First-principles data

orthorhombic ordered Mg0.75Cd0.25O (Pmmm, orthorhombic) (on the lattice of Mg3ZnO4) was studied in DFT-HSE06, where its calculated band gap equals 3.92 eV.
Within DFT-PBEsol, monoclinic Ba2OBrI (C2/m, monoclinic) is found to have a formation enthalpy of -2.43 eV/atom.
trigonal InGa3Al2Sb6 (P3m1, trigonal) was studied in OFR2, where its formation enthalpy equals -0.17 eV/atom.
Within DFT-r2SCAN, epsilon1-Cu3Ge (Pmmn) (+3% biaxial strain in the (010) plane) (remark: without LO-TO splitting) is found to have a highest optical phonon frequency at Γ of 212 1/cm.
Within DFT-PBEsol, AlFeO3 (Amm2) (remark: not the ground state; doubtful) is found to have a G_Hill of 64.61 GPa, a modulus of elasticity (Hill average) of 170.3 GPa, a Voigt-Reuss-Hill Poisson ratio ν_VRH of 0.318, a longitudinal sound velocity v_l (polycrystalline) of 7.502 km/s, an isotropic aggregate V_S of 3.874 km/s and an elastic-constant Debye temperature T_D of 597.5 K.
monoclinic KAgPCl6 (C2, monoclinic) was studied in DFT (LDA) (remark: doubtful: it relaxed to a cell whose proportions differ from the given one's by over 8%), where its density of electronic states g(E) within roughly 0.2 eV on either side of the Fermi level equals 0.323 states/eV per atom.
tetragonal TaPd2Cu (I4/mmm, tetragonal) was studied in optB88-vdW, where its formation enthalpy equals -0.30 eV/atom.
Sr3As2P (P-62m) was studied in HISS+SOC, where its volume per atom equals 29.8 A^3/atom.
Si5CGe4 (I-4m2) (at 6 GPa) was studied in DFT-PBEsol, where its volume per atom equals 17.6 A^3/atom.
Within SG4, tetragonal LaHfRh2 (P4/mmm, tetragonal) is found to have a density of electronic states g(E) within roughly 0.2 eV on either side of the Fermi level of 0.810 states/eV per atom, a mean magnitude of the group velocity on the Fermi surface of 3.287 10⁵ m/s, a G_Hill of 34.34 GPa, a modulus of elasticity (Hill average) of 94.84 GPa, a second-order elastic constant C11 of 179.9 GPa and a second-order elastic constant C12 of 102.9 GPa.
Within DFT-PBEsol, rhombohedral ScBiAl2O6 (R3, rhombohedral) is found to have a longitudinal sound velocity v_l (polycrystalline) of 6.779 km/s, an isotropic aggregate V_S of 3.858 km/s and an elastic-constant Debye temperature T_D of 585.3 K.
Within PBEsol+D3(BJ), Mg2SSe (R-3m) (+0.5% biaxial strain in the (0001) plane) is found to have a calculated band gap of 1.96 eV.
monoclinic ordered HfS1.25Te0.75 (Pm, monoclinic) (+0.8% uniaxial strain along [100]) was studied in rVV10, where its density of electronic states g(E) within roughly 0.4 eV on either side of the Fermi level equals 0.169 states/eV per atom, its E(ε) − E(0) equals 0.493 meV atom⁻¹ and its σ_uniaxial (tensile > 0) equals 0.748 GPa.
Within DFT-r2SCAN, rhombohedral Ge2HfN4 (R3m, rhombohedral) is found to have a calculated minimum direct energy gap of 1.426 eV.
Within DFT-r2SCAN, monoclinic Au4SnSb (C2/m, monoclinic) (remark: without LO-TO splitting) is found to have a highest optical phonon frequency at Γ of 120 1/cm.
Within DFT-HSE06, tetragonal Fe4Co5 (I4/mmm, tetragonal) (remark: doubtful: it relaxed to a cell whose proportions differ from the given one's by over 8%) is found to have a calculated band gap of 0.00 eV.